Relaxed structures from a DFT study of P on Si's site next to interstitial F in SiC (P63mc); 4H polytype, on the quasi-cubic site of Si

They can include metastable forms, forms that only their symmetry keeps from distorting, and reference structures, such as a clean host or a free molecule. Many lattices were held, and may come from another functional. Learned potentials proposed many of the starting structures, and made any amorphous part.

A supercell with the defect (80 C, 1 F, 1 P and 79 Si atoms, charge +1, net moment 1 μB), relaxed in HSE06:
161
Lattice="-6.1558 10.6622 0 7.6948 -2.6655 -10.0772 -12.3116 -5.3311 0" pbc="T T T"
Si -0.008 -5.328 -10.067
Si -1.536 -2.659 -10.076
Si 1.542 -2.663 -10.073
Si -3.07 -0.003 -10.076
Si -7.7 2.666 -10.069
Si -4.62 2.662 -10.069
Si -1.532 2.665 -10.072
Si -3.075 5.331 -10.063
Si 0.011 5.326 -10.072
C -6.199 -5.425 -8.375
C -4.573 -2.595 -8.361
C -3.099 -5.319 -8.178
C -7.665 -2.685 -8.19
C -1.54 -2.658 -8.18
C 1.538 -2.665 -8.186
C 4.616 -2.673 -8.191
C -9.222 -0.014 -8.187
C -6.158 0 -8.178
C -3.074 -0.001 -8.178
C 0.002 0.001 -8.189
C 3.075 -0.001 -8.197
C -10.772 2.652 -8.197
C -7.701 2.669 -8.18
C -4.617 2.665 -8.183
C -1.535 2.664 -8.185
C 1.556 2.661 -8.189
C -6.163 5.336 -8.181
C -3.08 5.33 -8.181
C 0.005 5.325 -8.187
Si -6.085 -3.612 -8.001
Si -4.647 -6.232 -7.578
Si -3.101 -3.524 -7.584
Si -0.004 -3.55 -7.556
Si -7.684 -0.897 -7.554
Si -4.621 -0.9 -7.597
Si -1.533 -0.884 -7.555
Si 1.54 -0.888 -7.562
Si 4.613 -0.889 -7.594
Si -9.235 1.77 -7.559
Si -6.16 1.781 -7.558
Si -3.078 1.776 -7.561
Si 0.008 1.776 -7.562
Si 3.091 1.764 -7.558
Si -4.623 4.444 -7.557
Si -1.539 4.44 -7.56
Si 1.544 4.437 -7.56
Si -7.709 4.451 -7.558
Si -3.079 7.108 -7.56
Si 0 7.102 -7.563
F -5.202 -4.145 -6.726
C -7.671 -6.182 -5.676
C -9.22 -3.546 -5.659
C -10.775 -0.888 -5.667
C -7.705 -0.883 -5.659
C -1.531 -0.882 -5.66
C 1.549 -0.884 -5.668
C -12.317 1.775 -5.669
C -9.239 1.778 -5.663
C -6.158 1.769 -5.664
C -3.091 1.762 -5.668
C 0.004 1.778 -5.668
C -4.626 4.444 -5.665
C -1.547 4.437 -5.669
C -7.709 4.458 -5.662
C -6.171 7.113 -5.659
C -3.078 7.119 -5.667
C -3.131 -3.491 -5.614
C -4.626 -0.962 -5.641
C -10.794 4.42 -5.648
C -6.152 -3.467 -5.078
Si -13.843 2.682 -5.051
Si -1.542 2.66 -5.053
Si -3.082 5.337 -5.053
Si -0.006 5.331 -5.051
Si -9.224 -5.324 -5.039
Si -7.758 -2.607 -4.957
Si -1.53 -2.642 -5.016
Si -9.244 0.008 -5.043
Si -6.174 -0.001 -5.029
Si -3.065 -0.006 -5.039
Si 0.016 0.005 -5.046
Si -10.779 2.657 -5.035
Si -7.704 2.669 -5.041
Si -4.623 2.666 -5.046
Si 1.538 2.671 -5.044
Si -9.256 5.326 -5.032
Si -6.162 5.335 -5.04
Si -4.616 8.003 -5.042
Si -6.149 -5.356 -4.922
P -4.598 -2.628 -4.912
C -10.771 -2.666 -3.158
C -12.31 0.004 -3.164
C -9.23 -0.001 -3.157
C -3.08 -0.004 -3.16
C 0.013 -0.005 -3.163
C -13.849 2.673 -3.159
C -7.698 2.667 -3.151
C -4.624 2.662 -3.162
C -1.542 2.659 -3.169
C -6.158 5.332 -3.151
C -3.082 5.332 -3.17
C -4.61 7.997 -3.152
C -9.229 -5.329 -3.147
C -7.728 -2.648 -3.075
C -4.578 -2.636 -3.114
C -6.157 -0.001 -3.146
C -10.774 2.668 -3.15
C -12.316 5.299 -3.06
C -9.237 5.336 -3.144
C -7.683 8.002 -3.134
Si -12.311 -1.779 -2.553
Si -13.856 0.894 -2.552
Si -1.53 0.874 -2.557
Si -3.085 3.555 -2.553
Si -10.77 -4.439 -2.521
Si -7.705 -4.444 -2.482
Si -9.261 -1.761 -2.486
Si -6.172 -1.76 -2.488
Si -3.036 -1.755 -2.482
Si -10.758 0.897 -2.547
Si -7.699 0.893 -2.518
Si -4.614 0.892 -2.522
Si -12.311 3.527 -2.483
Si -15.384 3.555 -2.519
Si -9.235 3.553 -2.517
Si -6.157 3.555 -2.524
Si -10.767 6.203 -2.487
Si -7.69 6.22 -2.513
Si -4.615 6.22 -2.53
Si -6.139 8.886 -2.516
C -12.314 -1.778 -0.668
C -1.535 0.841 -0.685
C -13.854 0.896 -0.662
C -10.736 0.907 -0.673
C -3.086 3.55 -0.666
C -10.772 -4.439 -0.623
C -9.246 -1.768 -0.6
C -6.151 -1.777 -0.608
C -7.689 0.888 -0.622
C -4.612 0.885 -0.627
C -12.309 3.541 -0.597
C -15.385 3.556 -0.62
C -9.231 3.558 -0.62
C -6.155 3.552 -0.629
C -13.855 6.221 -0.599
C -10.768 6.224 -0.607
C -7.689 6.218 -0.62
C -4.614 6.217 -0.629
C -9.227 8.881 -0.606
C -6.144 8.877 -0.623
Si -12.276 0.032 -0.126
Si -1.552 2.608 -0.129
Si -3.077 5.326 -0.054
Si -10.786 -2.661 0
Si -3.074 -0.004 -0.004
Si -16.92 2.662 0
Si -13.853 2.661 0
Si -7.693 2.665 -0.002
Si -4.619 2.664 -0.014
Si -6.152 5.325 -0.002
Si -6.152 10.652 -0.012
